{"compound": "monoclinic TiTa2N4", "space_group": "C2/m", "method": "r2SCAN", "cell volume per atom [Å³/atom]": 11.3}
{"compound": "orthorhombic Nd2Ir2O7", "space_group": "Cmc21", "method": "r2SCAN", "cell volume per atom [Å³/atom]": 12.8}
{"compound": "trigonal CaRu2O6", "space_group": "P-31m", "method": "r2SCAN", "shear modulus of elasticity [GPa]": 49, "Young's modulus [GPa]": 129}
{"compound": "trigonal TiTa2C3 (01-12) surface", "space_group": "P-3m1", "system": "slab: large", "method": "BEEF-vdW, on RPBE's structures", "E_ads(H) from BEEF-vdW [eV]": 0.19, "E_ads(N) from BEEF-vdW [eV]": 0.21, "BEEF-vdW adsorption energy of H relative to that of N [eV]": -0.02}
{"compound": "monoclinic Ag3Au8 (31-2) surface", "space_group": "C2/m", "method": "r2SCAN", "workfunction [eV]": 4.94}
{"compound": "triclinic Li6Be2O5", "space_group": "P-1", "method": "r2SCAN", "bulk modulus B_0 [GPa]": 85}
{"compound": "tetragonal CsYIr4Ge2Si2", "space_group": "P4/mmm", "method": "r2SCAN", "cell volume per atom [Å³/atom]": 20.7}
{"compound": "monoclinic AgPd7O12", "space_group": "P2/m", "method": "r2SCAN", "ΔH_f [eV/atom]": -0.44}
{"compound": "Be2C", "space_group": "Fm-3m", "experimental value": "cohesive energy 5.12 eV per atom (cubic, atomization energy from thermochemical data at 298 K)", "method": "diffusion Monte Carlo on cohesion (with LDA's fixed nodes)", "DMC atomization energy per atom [eV/atom]": 5.06}
{"compound": "tetragonal Na4Li5Mg6GaSb8O32", "space_group": "I-4", "method": "r2SCAN", "bulk modulus B_0 [GPa]": 106}
{"compound": "rhombohedral Sr2Cd2As2S", "space_group": "R-3m", "system": "neutral S vacancy defect (Vac_{S}), S-rich limit", "method": "r2SCAN+rVV10", "energy of formation [eV]": 5.25}
{"compound": "3R-TaS2", "space_group": "R3m", "experimental value": "TaS2 (hexagonal): density 6.86 g/cm³ (298 K)", "method": "vdW-DF-cx", "mass density [g/cm3]": 7.14, "energy relative to competing phases [meV atom⁻¹]": 0, "total density of states (TDOS) at E_F [per eV per atom]": 0.78}